Computed values

Calculations on ZrVSi (space group P4/nmm) (element: Zr) with r²SCAN yield an average Zr 3d5/2 screening shift of 0.22 eV.